| crystal | case | functional | remark | result |
|---|---|---|---|---|
| H/Si(110) | reaction CH3(g) + H* → CH4(g) (abstraction by a radical) at a surface Si atom, simulation cell of area 1.25 nm² | rev-vdW-DF2//r2SCAN+rVV10 | r2SCAN+rVV10 missed its lab check on barriers | activation barrier (from the adsorbed state) -0.01 eV; transition-state energy (relative to the separated reactants) -0.13 eV; reverse barrier (from the adsorbed products) 1.29 eV; overall barrier (largest rise from any state to a later one, desorption included) 0.11 eV |
| amorphous SiO2 with 4.1 OH per nm² | reaction O-H* + (O)2Si(SiCl3)Cl* → (O)3Si(SiCl3)* + HCl (later ligand exchange; following O-H* + Si2Cl6 → O-Si(SiCl3)Cl2* + HCl and then O-H* + O-Si(SiCl3)Cl2* → (O)2Si(SiCl3)Cl* + HCl; the grafted Si is bonded to two O of the surface; SiCl3 = trichlorosilyl), 1.45 nm² cell | r2SCAN+rVV10 | this method missed its lab check on barriers; may be largely strain; one patch of a glass that a learned potential made | activation barrier 2.76 eV; reverse barrier (from the adsorbed products) 0.91 eV |